First-principles data

LuNi2B2C in I4/mmm, (100) surface, 5.1 Å film by AM05 -> work function Φ 3.9 eV
Fe2Mn in I4/mmm, (001) surface, 10.6 Å film by r2SCAN (remark: doubtful) -> work function Φ 4.9 eV
delta′-Ti2N(100) in I41/amd, 4.1 Å slab by r2SCAN -> work function Φ 3.4 eV
WNi(110) in P4/mmm, 9.3 Å slab by PBEsol -> work function Φ 4.5 eV
Sr2Pt2Cd in Immm, (100) surface, 9.1 Å film by PBEsol -> work function Φ 3.0 eV
Hf2TiSe3Te3 in Cm, 2D sheet, 2L by r2SCAN -> work function Φ 5.0 eV
MoS2, point defect P_S in a sheet, dopant: P, 12.5% by PBEsol -> work function Φ 6.0 eV
PdPtS2(100) in P2/m, 21.4 Å slab by PBEsol -> work function Φ 5.4 eV